{"compound": "MgTi3C2N2", "space_group": "P-3m1", "system": "dilute Cu solute", "method": "r²SCAN", "heat of solution of Cu [eV]": 2.96, "heat of solution of Cu at saturation [eV]": 3.08, "change of volume by one atom of Cu [Å³]": 10.2, "excess of the heat at saturation over that from the element [eV]": 0.11}